Simulation summary

bare TiSi<sub>2</sub> (001) substrate (C54 phase), surface Si atom (bonded to 2 Si and 4 Ti, and to Si of the adsorbate; 0.1 Å above the adsorbate-free surface's top heavy atom) beside intact adsorbed Si2Cl6, 0.64 nm⁻² coverage by r2SCAN+rVV10 (remark: the thin slab distorts; the surface is metastable, as it has a lower form; partly dissociated, with a bond stretched by over 18%; at best metastable, as a reacted form is lower; a bond of the surface opens) -> shortest Si–Si bond length 2.59 Å, upper end of the Si–Si bond-length range 2.61 Å, distance from Si to its nearest bonded Ti neighbour 2.64 Å, distance from Si to its farthest bonded Ti neighbor 2.94 Å, Si–Si bond length to the adsorbate 2.39 Å
β-Ga<sub>2</sub>O<sub>3</sub> (space group C2/m), C on the O site, charge -1, at a 3-fold site of O, Cs symmetry, local vibrational mode: the 2nd highest of 2 by RPBE at r2SCAN's lattice (remark: its lab check passed, but had no case like this) -> mode frequency (harmonic) 847 cm-1
gas-phase ion-pair formation e⁻ + Ta(NEt)Cl3 → Ta(NEt)Cl2⁺ + Cl⁻ + e⁻ by PBE0-D3(BJ)//ωB97X-D3(BJ) (remark: not checked against measurements) -> thermochemical reaction threshold ΔE(0 K) 9.08 eV
bare Mo(110) slab, C atom (bonded to 3 H and Si; one of 3 alike) of intact adsorbed SiMe3(OMe), 0.89 nm⁻² coverage by PBEsol ΔSCF on r2SCAN+rVV10 geometries (remark: its lab check passed, but had no case like this; the hole is probably overscreened in this small cell; a charge-transfer final state, so the main line may lie higher) -> C 1s binding energy (referenced to the Fermi level, calibrated to one measured line) 285.32 eV
amorphous In-Zn-O with In:Zn = 1:5, Zn atom (bonded to 4 O; 2.99 Å from the defect) at an O vacancy holding one H (charge -1; as H on metal; the missing O was bonded to 1 In and 3 Zn; nearest metals Zn at 1.8 Å, Zn at 2.2 Å, In at 2.3 Å, Zn at 2.5 Å and Zn at 3.1 Å) by HSE06 on r2SCAN geometries (remark: such values missed their lab check; a learned potential made the glass; it may ionize in a larger cell; metals trap two of the electrons, and in HSE06 such forms are almost never as stable as charge +1) -> ⁶⁷Zn quadrupole coupling constant (C_Q) 25.9 MHz
the reaction CHCHCHCHC* → CHCHCH* + CHC* on Al/Ir-terminated IrAl(110) by rev-vdW-DF2 (remark: this method missed its lab check) -> energy barrier for the surface reaction from the adsorbed initial state 1.02 eV
P6_3mc GaN with a substitutional S_N concentration of 6.1×10²⁰ cm⁻³ (1.39% of N sites), neutral dopants in a periodic supercell, undoped r2SCAN lattice parameters, without SOC by DFT-r2SCAN (remark: the same calculation in HSE06 missed its lab check) -> theoretical shift in bandgap energy from the undoped to the doped crystal (host-like band edges) 0.014 eV
a-InGaZnO (In:Ga:Zn = 1:2:1), O atom (bonded to 3 In and 1 Ga; 2.85 Å from the defect) at an O vacancy (charge +2; the missing O was bonded to 1 In, 2 Ga and 1 Zn; nearest metals Ga at 2.4 Å, Zn at 2.5 Å, In at 2.5 Å, Ga at 2.8 Å and Ga at 3.6 Å) by LAK on r2SCAN geometries (remark: such values missed their lab check; a learned potential made the glass) -> C_Q(¹⁷O) -2.75 MHz
SiCl4 adsorbed on amorphous Si3N4 with 4.3 F and 4.3 NH per nm², coverage 0.86 per nm², intact by rev-vdW-DF2//r2SCAN+rVV10 (remark: not checked against measurements; one small patch, and a learned potential made the glass; the surface is metastable, as it has a lower form) -> E<sub>slab</sub>+ads − E<sub>slab</sub> − E<sub>ads</sub>,free -0.42 eV
ordered PbZr<sub>0.5</sub>Ti<sub>0.5</sub>O<sub>3</sub> (space group R3m), Hf on the Pb site, at the 3a Wyckoff position, CN = 9 (O), d<sub>avg</sub> = 2.77 Å, Δμ<sub>i</sub> = 0 for all exchanged species, referenced to the pure elements by rev-vdW-DF2 with HSE06 band edges (remark: a lower state may be missing; not checked against measurements) -> energy of defect formation with the Fermi level at the gap centre -4.31 eV, most stable charge state with the Fermi level at midgap 2 e
hydroxylated α-cristobalite SiO<sub>2</sub>(101) with 4.9 single silanols per nm², etch step (*NH)2(*O)SiF + HF(g) + HF(g) → (*NH)(*O)SiF2···*NH2 + HF(g) (HF adding across the Si-N back bond, with a second HF as the proton's relay; NH in place of two of the site's O neighbours), surface area of 1.63 nm² per cell by ωB97M-V//r2SCAN+rVV10 (remark: r2SCAN+rVV10 missed its lab check on barriers; a higher saddle may lie on the way; the saddle covers only a later part of the step) -> ΔE‡ relative to the adsorbed state 0.39 eV, TS energy relative to separated reactants -0.49 eV
YNiGa4 (space group Cmcm), r2SCAN structure, axes a < c < b by DFT-r2SCAN -> ballistic conductance per unit area across the (111) plane 0.516 ×10¹⁵ S/m²
substitutional F on the O site in amorphous Ga-Zn-O (Ga:Zn = 1:1), oxygen site, original nearest neighbors: Ga 1.83 Å, Zn 1.97 Å, Zn 2.07 Å, Zn 2.31 Å by DFT-r2SCAN (remark: a learned potential made the glass; not checked against measurements; one site in one model) -> reaction energy E<sub>r</sub> for occupying the vacant O site from ½F<sub>2</sub> (charge state going from 0 to +1, electron chemical potential at the CBM, negative if downhill) -4.46 eV, reaction energy E<sub>r</sub> for occupying the vacant O site from ½F<sub>2</sub> (charge state going from +2 to +1, electron chemical potential at the CBM, negative if downhill) -5.86 eV
amorphous organosilicate dielectric (SiCOH) with a CH<sub>2</sub> bridge fraction of 0.25 (model composition Si<sub>32</sub>C<sub>16</sub>O<sub>48</sub>H<sub>32</sub>), reaction Si-O + HCl → Si-Cl + H-O of one molecule with one Si-O bond, attack at the Si of one SiO3C1 unit, 1.63 Å bond taken as typical, leaving O shared by 2 Si with a bridging angle of 140° by r2SCAN+rVV10 (remark: the glass is a bond-switching model) -> zero-point energy correction to the pre-reaction complex energy (relative to the free gas and the empty glass) 0.05 eV
gas-phase reaction e + PCl → P⁺ + Cl + 2e by CCSD(T)//ωB97X-D3(BJ) (remark: not checked against measurements) -> thermochemical reaction threshold ΔE(0 K) 13.68 eV
gaseous CH2CN, name: cyanomethyl radical by binary-encounter-Bethe (BEB) theory on Hartree-Fock orbitals with an ωB97M-V threshold (remark: not checked against measurements) -> k<sub>iz</sub> (Maxwellian, T<sub>e</sub> = 2 eV) 7.5e-17 m³/s, k<sub>iz</sub> (Maxwellian, T<sub>e</sub> = 3 eV) 7.1e-16 m³/s, k<sub>iz</sub> (Maxwellian, T<sub>e</sub> = 5 eV) 5.4e-15 m³/s, k<sub>iz</sub> (Maxwellian, T<sub>e</sub> = 10 eV) 3.2e-14 m³/s
subsurface H migration toward the (100) surface of Pd, H_sub → H_ads at 1.6 atoms nm⁻², minimum-energy sites, subsurface site taken within the first 2.15 Å by rev-vdW-DF2 -> energy barrier for the entire pathway, neglecting zero-point vibrational energy 0.03 eV, ΔE<sub>ZPE</sub> (transition state minus initial state) -0.02 eV, frequency prefactor evaluated at 300 °C 9.5e+12 s⁻¹
HfSiO4 (space group I41/amd), N on O's site, charge +3, spin 1, about C1 symmetry, nucleus: Si with 4 O at 1.58 to 1.77 Å, 2.4 Å from the atom with the most spin by DD-PBE0 on HSE06 geometries (remark: this charge is never the stable one; a lower, rearranged state exists; the isotropic part lacks core polarization) -> ²⁹Si isotropic hyperfine coupling constant -20.6 MHz, b(²⁹Si) (A∥ = a + 2b) -2.32 MHz
surface reaction CH<sub>3</sub>CH(C)NC(CH<sub>3</sub>)NCH(CH)CH<sub>3</sub>_ads → CH<sub>3</sub>CH(C)NC(CH<sub>3</sub>)N_ads + CH<sub>3</sub>CHCH_ads over Co(0001) by rev-vdW-DF2 (remark: this method missed its lab check) -> energy barrier for the surface reaction from the adsorbed initial state 0.88 eV
Ru(0001) (clean surface), reaction HfCl4 → HfCl3* + Cl* at a full inhibitor layer of hexanethiol (bound by HexSH → C6H13S* + ½ H2; 5.7 per nm²), less one molecule per cell,, A = 1.57 nm² per cell by rev-vdW-DF2//r2SCAN+rVV10 (remark: not checked against measurements; the inhibitors move aside, over an unknown barrier) -> energy change of reaction from isolated reactants to adsorbed products -0.79 eV
gas-phase dissociative electron attachment e⁻ + AlH2(OMe) → AlH2 + OCH3⁻ by r2SCAN-D4//ωB97X-D3(BJ) (remark: not checked against measurements) -> thermochemical reaction threshold ΔE(0 K) 3.26 eV
Pd2Si (space group P-62m), (20-21) surface, outer planes as cut: Si/Pd/Pd/Pd at depths of 0.0/0.1/0.7/1.4 Å by rev-vdW-DF2 (remark: not checked against measurements; the surface reconstructs far from this termination) -> E<sub>vac</sub> − E<sub>F</sub> 4.89 eV; vs observed: Pd2Si (P-62m): work function = 5.1 eV
vacant O site with NH introduced, near the interface of amorphous SiO<sub>2</sub> on amorphous InGaZnO<sub>4</sub>, depth in a-InGaZnO<sub>4</sub> = 1.3 Å, relative to interface 1 by DFT-HSE06 (remark: one site in one model; the glass itself may hold the carrier; the passivant doesn't stay bonded at the defect; includes a wider rearrangement of the stack; an unsure charge correction; this method missed its lab check) -> thermodynamic charge-state transition energy (+4/+3) measured from the valence band top of amorphous InGaZnO<sub>4</sub> 0.48 eV
diamond-cubic Ge (space group Fd-3m), Cu on Ge's site, net spin 1 μB at charge -2 and 0 μB at charge -3 by DFT-HSE06 (remark: such energies were too low in their lab check) -> vertical optical emission energy, conduction band to defect, charge -2 before capture 0.10 eV, vertical optical ionization energy, electron to the conduction band, initial charge state -3 0.26 eV, photon energy of vertical emission on hole capture at charge -3, if radiative 0.53 eV, vertical photoionization energy for hole emission from charge state -2 0.69 eV
monoclinic HfO<sub>2</sub> (space group P2<sub>1</sub>/c), Li on the Hf site, N↑ − N↓ equivalent to 1 μB at q = 0 and 0 μB at q = -1 by DFT-r2SCAN (remark: this method missed its lab check) -> trap level E<sub>t</sub> − E<sub>v</sub> (0/-) 0.75 eV, trap depth E<sub>c</sub> − E<sub>t</sub> (0/-) 3.84 eV
formation of Al(C<sub>2</sub>H<sub>5</sub>)<sub>2</sub>* and CH<sub>3</sub>CH(CH<sub>3</sub>)O* from Al(CH<sub>3</sub>CH(CH<sub>3</sub>)O)(C<sub>2</sub>H<sub>5</sub>)<sub>2</sub>* on the Al-terminated γ-TiAl(110) slab by rev-vdW-DF2 (remark: this method missed its lab check; a reactant or product has no intact minimum) -> energy barrier for the surface reaction from the adsorbed initial state 0.78 eV, transition-state level on the energy profile, with the gas-phase reactant as zero -1.26 eV
first intermediate in the cleavage of the Si–O bond of the SiO<sub>2</sub> cluster model Si(OSiH<sub>3</sub>)(OH)F-OSiH<sub>3</sub> by H<sub>3</sub>PO<sub>4</sub> in aqueous solution, 3 further explicit waters, etchant at 1 mol/L, associative path; at this point: adduct by ωB97M-V/SMD//B3LYP-D4 -> Wiberg bond index of the Si–O bond to the leaving group 0.65, IAO charge on the central Si atom 1.92 e, IAO partial charge of the leaving oxygen atom -1.00 e
pseudomorphic V film on Au(110), 2 ML by r2SCAN+rVV10 -> electron work function 3.65 eV, d<sub>min</sub>(first layer–Au_sub) 2.79 Å, mean Bader charge per first-layer atom 0.60 e, unsigned Hirshfeld spin moment per atom in the outermost layer 2.79 Bohr magnetons, d-band center (ε<sub>d</sub>) of the topmost layer relative to E<sub>F</sub> 1.04 eV
zinc-blende Si<sub>0.5</sub>Ge<sub>0.5</sub>, interstitial F atom next to a vacant Ge site, an ordered alloy, charge -2, spin 1/2, about Cs symmetry, nucleus: Si with 4 Ge at 2.40 to 2.42 Å, 6.27 Å from the atom with the most spin, mean of 2 alike by PBEsol on HSE06 geometries (remark: the isotropic part lacks core polarization) -> ²⁹Si isotropic hyperfine coupling constant -12.1 MHz, b(²⁹Si) (A∥ = a + 2b) -1.75 MHz
polar orthorhombic Hf<sub>0.5</sub>Zr<sub>0.5</sub>O<sub>2</sub> (space group 29) with cation-site Mg at 3.12% and compensating O vacancies on 1.56% of the O sublattice, (111) film, +3% biaxial strain, one Zr<sub>16</sub>Hf<sub>15</sub>MgO<sub>63</sub> SQS by r2SCAN+rVV10 (remark: not checked against measurements) -> mean strain-clamped static permittivity, electronic plus ionic 28.1, static relative permittivity ε<sub>r</sub> along the film normal at constant strain 26.4, mean optical dielectric constant 4.81, low-frequency dielectric constant along [100], the long axis, at constant strain 21.5, low-frequency dielectric constant along [010], clamped cell 30.6, low-frequency dielectric constant along [001], the polar axis, at constant strain 32.2
diamond (C), substitutional Ba dopant, chemical potentials referenced to the elemental phases by DFT-HSE06 (remark: not converged with the cell's size; not checked against measurements) -> energy of defect formation with the Fermi level at the gap centre 24.33 eV, most stable charge state with the Fermi level at midgap 0.00 e, E<sub>form</sub> at the VBM (q = +2) 21.34 eV, E<sub>form</sub> at the VBM (q = 0) 24.33 eV, E<sub>form</sub> at the VBM (q = -1) 27.92 eV, E<sub>form</sub> at the VBM (q = -2) 32.01 eV
otherwise H-terminated Si(110), band of the symmetric Ge-H stretch of GeH3 bonded to Si (one mode per cell) at the reacting site before the step GeH3* → GeH* + H2(g) (at two bonded surface atoms (Si-GeH3 and Si-H)), in-plane cell area of 1.3 nm² by r2SCAN+rVV10 -> average length of the stretching bonds 1.532 Å, bond-parallel Cartesian force constant k<sub>∥</sub> between the two bonded atoms 15.5 eV/Å²